Simulation summary

According to PBE+D3(BJ), NbMo2ReS8 (space group P-6m2) (+0.8% equibiaxial strain in (0001)) (remark: doubtful) has a largest atomic spin magnetic moment of 0.396 Bohr magnetons.